Computed values

| Formula | Symmetry | Theory | Result |
|---|---|---|---|
| Sn5Se7 (tin selenide) | C2/m, monoclinic | r2SCAN+rVV10 | K0 36 GPa |
| intermetallic Zr2NiAl3 | R-3m, rhombohedral | isotropic Eliashberg theory in PBEsol | superconducting transition temperature from isotropic Eliashberg theory 0.4 K |